amorphous InGaZnO4 generated with a cooling rate of 270 K/ps, Ga atom (bonded to 4 O at 1.80 to 1.92 Å) (the lower in coupling of 2 such), defect-free, quenched sample 2 by LAK on r²SCAN geometries (remark: such values missed their lab check; a learned potential made the glass) => quadrupole interaction constant C_Q of the ⁷¹Ga nucleus -21.2 MHz